Calculated properties

We ran B3LYP-D4/C-PCM on the first transition state in the aqueous cleavage of the Si-F bond of Si(OSiH3)3-F (a cluster model of fluorinated SiO2) by acid hydrolysis with H3O⁺ (3 further explicit waters, etchant at 1 mol/L, associative path; at this point: Si-O forms) and found that its interatomic distance r(Si-F) for the bond to the departing group is 1.655 Å, its abs(ν_imag) is 111 cm-1, its forming Si–O bond distance is 2.341 Å and its angle between the forming bond and the leaving-group bond is 179 degrees.
When gaseous SiF3(OEt)⁺ (doublet, cation of: ethoxytrifluorosilane) is calculated with ωB97X-D3(BJ), the centre-to-ligand Si–F distance is 1.554 Å, the Si–O distance is 1.729 Å, the minimum bond angle θ(F–Si–F) is 113 degrees, the ∠(F–Si–F)_max is 114 degrees, the smallest F–Si–O valence angle is 104 degrees and the largest ∠F–Si–O is 105 degrees.